Simulation summary

Formula	Symmetry	Case	Functional	Remark	Theoretical VBM–CBM gap [eV]
orthorhombic O6Pb2TiZr	Pmm2, #25	+1.5% (010) biaxial strain	GW (G₀W₀@PBE)	doubtful: the step to a band edge, which was taken from another method's bands, may not hold here	3.62